Computed values

## C14H8Se2 (space group P21/c), +2% biaxial strain in the (100) plane
r2SCAN+rVV10 results
remark: doubtful
directional harmonic mean hole mass ⟨1/mh*⟩⁻¹: 3.051 m₀

## NaLiTiTeO6 (space group R3)
r2SCAN results
directional harmonic mean hole mass ⟨1/mh*⟩⁻¹: 3.700 m₀
median optical transition energy E_med: 8.127 eV

## C₆N₆Te₃ (space group No. 11)
LDA results
directional harmonic mean hole mass ⟨1/mh*⟩⁻¹: 0.552 m₀

## Zn₃SSeTe (space group No. 44)
r2SCAN results
directional harmonic mean hole mass ⟨1/mh*⟩⁻¹: 0.293 m₀

## Mg₂La₃LuO₈ (space group No. 38)
r2SCAN results
remark: doubtful
directional harmonic mean hole mass ⟨1/mh*⟩⁻¹: 1.925 m₀

## wurtzite AlAs (space group P63mc), +2% uniaxial strain along [0001], other dimensions held
PBEsol results
directional harmonic mean hole mass ⟨1/mh*⟩⁻¹: 0.264 m₀
strain-induced change in total energy: 4.017 meV per atom
uniaxial stress (+ tensile, − compressive): 2.832 GPa

## CaSn₂O₅ (space group No. 15)
mBJ results
directional harmonic mean hole mass ⟨1/mh*⟩⁻¹: 2.586 m₀

## GeSi3O8 (space group P2/m)
GLLB-SC results
directional harmonic mean hole mass ⟨1/mh*⟩⁻¹: 1.545 m₀

## CaFeOSe (space group No. 4)
r2SCAN results
remark: doubtful
directional harmonic mean hole mass ⟨1/mh*⟩⁻¹: 5.884 m₀

## CO₂ (space group No. 205), under 8 GPa pressure
rVV10 results
remark: doubtful
directional harmonic mean hole mass ⟨1/mh*⟩⁻¹: 2.853 m₀

## SnGeSe₂ (space group No. 6), under uniaxial strain of +0.75% in the [010] direction
LDA results
directional harmonic mean hole mass ⟨1/mh*⟩⁻¹: 0.339 m₀

## Ba3NiNb2O9 (space group P-3m1), -2.25% uniaxial strain along [11-20]
PBEsol results
remark: doubtful
directional harmonic mean hole mass ⟨1/mh*⟩⁻¹: 3.158 m₀

## Li₉NO₃ (space group No. 221)
WC results
directional harmonic mean hole mass ⟨1/mh*⟩⁻¹: 1.468 m₀

## SbNO (space group No. 24), under uniaxial strain of -1.5% in the [001] direction
r2SCAN results
directional harmonic mean hole mass ⟨1/mh*⟩⁻¹: 2.982 m₀
strain-induced change in total energy: 0.207 meV per atom
uniaxial stress (+ tensile, − compressive): -0.220 GPa

## C₆H₄BrNO₂ (space group No. 2), under 1.5 GPa pressure
r2SCAN+D3(BJ)-ATM results
directional harmonic mean hole mass ⟨1/mh*⟩⁻¹: 2.623 m₀

## scheelite-type BaMoO4 (space group I41/a)
r2SCAN results
remark: doubtful
directional harmonic mean hole mass ⟨1/mh*⟩⁻¹: 3.233 m₀

## GeSi₅ (space group No. 21)
rSCAN results
directional harmonic mean hole mass ⟨1/mh*⟩⁻¹: 0.208 m₀

## SnSi₄C₅ (space group No. 156)
r2SCAN results
directional harmonic mean hole mass ⟨1/mh*⟩⁻¹: 0.595 m₀
G_VRH: 163.2 GPa
E_VRH: 385.9 GPa
C11: 444.5 GPa
C12: 94.96 GPa

## InGaO₃ (space group No. 169)
r2SCAN results
remark: doubtful
directional harmonic mean hole mass ⟨1/mh*⟩⁻¹: 6.393 m₀

## K₂MgGeS₄ (space group No. 121)
r2SCAN results
remark: doubtful
directional harmonic mean hole mass ⟨1/mh*⟩⁻¹: 1.488 m₀

## Ba₄Zr₃TiO₁₂ (space group No. 123), under 6 GPa pressure
r2SCAN+rVV10 results
remark: doubtful
directional harmonic mean hole mass ⟨1/mh*⟩⁻¹: 1.427 m₀

## InSeCl (space group No. 156)
r2SCAN+D3(BJ) results
remark: doubtful
directional harmonic mean hole mass ⟨1/mh*⟩⁻¹: 0.491 m₀

## In₂Al₃AsP₄ (space group No. 160), ε_biax = +1.6% in the (0001) plane
r2SCAN results
directional harmonic mean hole mass ⟨1/mh*⟩⁻¹: 0.292 m₀
strain-induced change in total energy: 5.967 meV per atom
average in-plane normal stress (+ tensile, − compressive): 2.540 GPa

## In₂Al₄As₅Sb (space group No. 156), ε_biax = +1% in the (0001) plane
PBEsol results
directional harmonic mean hole mass ⟨1/mh*⟩⁻¹: 0.190 m₀
strain-induced change in total energy: 2.092 meV per atom
average in-plane normal stress (+ tensile, − compressive): 1.307 GPa

## C8H7IO2Ru (space group P-1)
HSE06+D3(BJ) results
remark: doubtful
directional harmonic mean hole mass ⟨1/mh*⟩⁻¹: 8.752 m₀

## MgCdSn₂O₆ (space group No. 146)
r2SCAN results
directional harmonic mean hole mass ⟨1/mh*⟩⁻¹: 2.214 m₀

## Al₆Te₂Se₃S (space group No. 156)
rev-vdW-DF2 results
directional harmonic mean hole mass ⟨1/mh*⟩⁻¹: 0.345 m₀

## YAlTa₂O₈ (space group No. 82)
TPSS results
remark: doubtful
directional harmonic mean hole mass ⟨1/mh*⟩⁻¹: 1.876 m₀

## Cd₅SnS₅Se (space group No. 6), with the lattice vectors of Pb₅SnS₅Se
PBEsol results
directional harmonic mean hole mass ⟨1/mh*⟩⁻¹: 0.656 m₀

## Rb₂Se₅ (space group No. 12)
r2SCAN results
directional harmonic mean hole mass ⟨1/mh*⟩⁻¹: 0.538 m₀

## Rb₂MoOCl₅ (space group No. 107), ε_biax = +2% in the (110) plane
LDA results
remark: doubtful: the gap is so narrow that the bands may be inverted
directional harmonic mean hole mass ⟨1/mh*⟩⁻¹: 2.202 m₀

## CSe₂ (space group No. 136), under 1 GPa pressure
r2SCAN results
remark: doubtful
directional harmonic mean hole mass ⟨1/mh*⟩⁻¹: 0.774 m₀